DFT results

formula & space group & theory & slope of ln(magnetic moment) vs. ln(volume) & bulk modulus of elasticity [GPa] \\
\hline
YTi$_{5}$ & P-62m & r2SCAN & 7.33 & 75.0 \\